DFT results

compound, space group, functional, remark, result
BaMg₃Au, "P2₁/m, monoclinic", r2SCAN meta-GGA, -, width of the hyperbolic frequency range 0.00 eV; average interband ε₂ between 800 and 2500 nm 45
NiPdBi2, P-3m1, r2SCAN meta-GGA, -, formation energy per atom -0.1 eV atom⁻¹
Pd₂AuZn, "P4/mmm, tetragonal", r2SCAN meta-GGA, -, Pd–Zn nearest-neighbor distance 2.59 Å; Pd–Au nearest-neighbor distance 2.84 Å
Na₂BiIO₆, "P2₁/c, monoclinic", r²SCAN shifted to the HSE06 gap, -, long-wavelength index of refraction 2.08; high-frequency relative permittivity 4.32; refractive index at 589 nm 2.17; long-wavelength Δn 0.019; birefringence (λ = 589 nm) 0.024; Abbe number (ν_d) 14
PbMg6O8, Fm-3m, r2SCAN meta-GGA, -, energy above the convex hull 121 meV per atom; E_coh 4.85 eV atom⁻¹; density 5.00 g/cc; formation energy per atom including spin-orbit coupling -2.445 eV atom⁻¹
BaIn₂, "Imma, orthorhombic", r2SCAN meta-GGA, -, EFG tensor eigenvalue V_zz for Ba 4.74 ×10²¹ V/m²; EFG asymmetry parameter η at the Ba site 0.03; Ba quadrupolar coupling magnitude 27.0 MHz; highest pure quadrupole resonance frequency of barium 13.5 MHz; EFG tensor eigenvalue V_zz for In -1.93 ×10²¹ V/m²; EFG asymmetry parameter η at the In site 0.53
NaTl₂WF₆, "C2/m, monoclinic", r²SCAN+U, -, "n(Tl 6s) per atom summed over filled states 1.9; thallium 6s band centre (filled states only, valence band top at zero) -4.19 eV; n(Tl 6p) per atom summed over filled states 0.4; thallium 6p band centre (filled states only, valence band top at zero) -5.23 eV; n(W 5d) per atom summed over filled states 3.8; tungsten 5d band centre (filled states only, valence band top at zero) -2.50 eV"
CdSbO2I, P21/m, r²SCAN shifted to the HSE06 gap, -, calculated blueshift of the absorption onset from the bandgap 0.44 eV; lowest photon energy with direct absorption coefficient α_dir ≥ 10 μm⁻¹ 3.73 eV; direct-transition absorption coefficient α(589 nm) 0.00 per μm; theoretical maximum power conversion efficiency of a 0.5 μm thick solar cell from direct absorption 6.1 %
Er4Pt9Al24, P-1, r2SCAN meta-GGA, "metallic, and in good metals electrons carry most of the heat", B/G 1.57; speed of sound (longitudinal) 5.55 km s⁻¹; S-wave velocity V_S 3.25 km s⁻¹; v_m 3.61 km s⁻¹; characteristic Debye temperature Θ 419 K; minimal lattice thermal conductivity (k_min) 1.0 W/(m K)
CH6MnN10, P21/c, r²SCAN+rVV10, -, energy above the convex hull 297 meV per atom; E_coh 4.03 eV atom⁻¹; density 1.89 g/cc
Mg2CrTaO6, P21/m, r²SCAN+U shifted to the HSE06 gap, -, "refractive index for 589 nm light polarised parallel to the b-axis 2.08; n (λ = 589 nm, E at 33° to a) 2.10; index of refraction at 589 nm for light polarized 32° from the c-axis 2.12"
La₅Zn₅Ga₂, "C2/m, monoclinic", r2SCAN meta-GGA, -, ρλ product along the least favorable axis 33.8 ×10⁻¹⁶ Ω m²
Sc₆AuP₂Se₃, "C2/m, monoclinic", r2SCAN meta-GGA, -, formation energy per atom -1.6 eV atom⁻¹
BaNdAuSe₂S, "Cmcm, orthorhombic", r²SCAN+rVV10, -, effective hole mass parallel to a 0.28 m_0; hole effective mass along b 0.84 m_0; hole eff. mass (c direction) 1.3 m_0
Ta₅Rh₄Pt, "P4/mmm, tetragonal", r2SCAN meta-GGA, -, density of states at the Fermi level with spin-orbit coupling 0.71 per eV per atom; cohesive energy with SOC 6.91 eV atom⁻¹
Ag2Cu2F5, Cm, r2SCAN meta-GGA, -, calculated electronic band gap 0.0 eV